With DFT (PBE), we obtain for ScGaN2 (R-3m) (-1.5% uniaxial strain along [0001]) a m_h* (harmonic average over directions) of 0.713 m_0, a total energy per atom referenced to zero strain of 2.891 meV per atom and a uniaxial stress σ (positive in tension) of -5.605 GPa.
With MACE-MPA-0 (machine-learned potential), we obtain for MnPtNi6 (No. 123) (remark: without LO-TO splitting) a highest phonon wavenumber at q = 0 (without LO–TO splitting) of 240 1/cm.